CdSe [Fm-3m]
functional: HISS
remark: doubtful: the average over energy may be far from the value at the Fermi level itself, and can even change the other way
density of states within about 0.4 eV of the Fermi energy: 0.048 states/eV per atom